First-principles data

monoclinic ZrO$_{2}$ [P2$_{1}$/c, no. 14], C$_{O}$ / PBE0 (remark: the host may rearrange around C_O(+4)) / transition level (4+/3+) above E$_{v}$ 2.96 eV